* trigonal RaSr2Cd6As6 (space group P-31m, No. 162): PET-MAD-S 1.6 (machine-learned potential) bulk modulus K 47 GPa